| Compound | Space group | Theory | Result |
|---|---|---|---|
| SnCO₄ | #9 | DFT-PBE | mass per unit volume 4.015 g/cc; mean nearest-neighbour (NN) spacing 1.599 Å; length of lattice vector a 10.06 Å; b-axis lattice constant 8.614 Å; lattice parameter c 4.051 Å; angle between the a and c axes of the conventional cell 113.5 deg |
| SnGeSe₂ | #26 | GW (G₀W₀@PBE) | theoretical E_gap 0.87 eV |